A Cl substitutional on O (site 1 of 4) in alpha-Cu2As2O7 (1-in-28 replacement) was studied in B3PW91 (remark: not the ground state), where its calculated gap between filled and empty levels equals 0.000 eV, its net spin moment of the cell equals 7 μB and its largest spin moment on one atom equals 0.688 μB.

Within LDA, a neutral Si vacancy defect (site 3 of 11) in ordered Ge0.0625Si0.9375 (Pmm2) (32-atom supercell) is found to have a calculated gap between filled and empty levels of 0.000 eV.

Within PBEsol, a Sb substitutional on Ge (site 6 of 8) in Ge8S3SeTe4 (Cm) (x_Sb = 6.25%) is found to have a calculated gap between filled and empty levels of 0.000 eV.

A Sb substitutional on Te (site 1 of 3) in Ga4Al4Te3Se5 (P3m1) (1-in-9 replacement) was studied in optB88-vdW, where its calculated gap between filled and empty levels equals 0.000 eV.

A Zn substitutional on Al in AlBP2 (Pmn21) (1-in-8 replacement) was studied in LDA, where its calculated gap between filled and empty levels equals 0.000 eV.

Within HSE06, a neutral In vacancy defect (site 1 of 6) in In6AlAs4Sb3 (R3m) (42-atom supercell) is found to have a calculated gap between filled and empty levels of 0.000 eV.

Within HSE06, a Ga substitutional on Ge in Li2PbGeCl6 (R3) (1-in-4 replacement) is found to have a calculated gap between filled and empty levels of 1.651 eV, a net spin moment of the cell of 1 μB and a largest spin moment on one atom of 0.436 μB.

A neutral O vacancy defect (3-fold site) in ScAgCr2O8 (I-4m2) (36-atom supercell) was studied in RS-DDH, where its calculated gap between filled and empty levels equals 1.149 eV, its net spin moment of the cell equals 2 μB and its largest spin moment on one atom equals 1.206 μB.

Within AM05, CaLaAuSn (F-43m) is found to have a calculated gap between filled and empty levels of 0.000 eV.

Neutral Se on the Sn site in SnGeSSe3 (C2/m) (24-atom supercell) was studied in vdW-DF3-opt1, where its calculated gap between filled and empty levels equals 0.000 eV.

Within PBEsol, a Mg substitutional on Cu in CuBiSe2 (Pnma) (x_Mg = 12.5%) is found to have a calculated gap between filled and empty levels of 0.000 eV.

Ge2Sb4SeTe7 (Pm) was studied in HISS+SOC, where its calculated gap between filled and empty levels equals 0.000 eV.